First-principles data

amorphous Zr₀.₄₅Sr₀.₃₃Al₀.₁₇La₀.₀₅O₀.₈₁N₀.₅; r2SCAN with HSE06's shift (remark: a learned potential made the glass); calculated E_Tauc 3.38 eV; n at 633 nm 2.170
amorphous Nb₂O₅-GeO₂-Bi₂O₃-TeO₂ (molar ratio 14.7:15.3:2.9:67.1); r2SCAN with HSE06's shift (remark: a learned potential made the glass); calculated E_Tauc 3.70 eV; n at 633 nm 2.163
amorphous Sb43Se51S6; r2SCAN with HSE06's shift (remark: a learned potential made the glass; this method failed a lab check: Tauc gap, between like materials); calculated E_Tauc 1.18 eV
amorphous Te₆₅Ge₂₂Sb₁₃; r2SCAN with HSE06's shift (remark: a learned potential made the glass; this method failed a lab check: Tauc gap, between like materials); calculated E_Tauc 0.414 eV